Calculated properties

Compound	Space group	Functional	Computed Eg^KS(rutile phase) − Eg^KS(initial phase) [eV]	Volume change on transformation to the rutile structure [%]
PdAl2	Fm-3m	the relaxation of a second structure type (r2SCAN)	0.00	14.1
PbF2	Fm-3m, #225	the relaxation of a second structure type (r2SCAN)	-0.89	18.1
Rh2As	Fm-3m, #225	the relaxation of a second structure type (r2SCAN)	0.00	14.3
antifluorite Rb2Se	Fm-3m	the relaxation of a second structure type (r2SCAN)	-0.67	21.5